Task: estimate the r2SCAN result for Mn at the Σ19 (116)[1-10] STGB in bcc Mo (on the Mo site under the strongest compression, 1 solute/0.61 nm²) (remark: this method missed its lab check).
Answer: segregation energy from a substitutional site in bulk Mo (negative if bound) -0.77 eV